{"compound": "clean Mo(110) + 3.6 S/nm²", "system": "recoil ejection of S from the surface, primary knock-on atom S in the topmost position, 4 S–Mo bonds to the slab, directed along the normal toward vacuum, 0.84 nm² cell, 0 K", "method": "r2SCAN molecular dynamics", "remark": "this method missed its lab check on differences between elements' cohesive energies; from the kinematics of one elastic head-on hit from behind, so not a sputtering threshold", "minimum He ion energy to give the threshold recoil [eV]": 17.4, "minimum Ne ion energy to give the threshold recoil [eV]": 7.25, "minimum Ar ion energy to give the threshold recoil [eV]": 6.96, "minimum Kr ion energy to give the threshold recoil [eV]": 8.59, "minimum Xe ion energy to give the threshold recoil [eV]": 10.9, "minimum electron energy to give the threshold recoil [keV]": 92.1}